First-principles data

formula; space group; system; method; electron affinity [eV]
CdCl2-type Cl2Co; -; ultrathin sheet, 3 monolayers; r2SCAN+rVV10; 5.41
GeO4Si; P2/c; (001) surface, 7.0 Å thin film; vdW-DF-C09; 4.62